4H-SiC(0001) that is otherwise covered with H, reaction H2O(g) → OH* + H* (dissociative adsorption) at two neighbouring top atoms (bare Si and bare Si), 0.98 nm² slab cell
functional: rev-vdW-DF2//r²SCAN+rVV10
remark: not checked against measurements; its electronic state is in doubt
reaction energy (from the separated reactants to the product): -4.03 eV